Calculated properties

r2SCAN meta-GGA predicts that Na2AgInF6 (space group R3) has a nearest-neighbour In–F distance of 2.07 Å, a nearest-neighbour Na–F distance of 2.23 Å and a nearest-neighbour Ag–F distance of 2.36 Å.

r²SCAN+rVV10 gives AcLa2Rb3Te6 (space group C2/m) a calculated minimum vertical band gap in the presence of SOC of 2.19 eV.